{"compound": "La4GeZrO10", "space_group": "Amm2", "system": "on the lattice of La4HfZrO10", "method": "DFT (r2SCAN)", "average nearest-neighbor distance ⟨dNN⟩ [Å]": 2.124, "mean bond length between the Ge site and its 6 nearest neighbours [Å]": 2.012}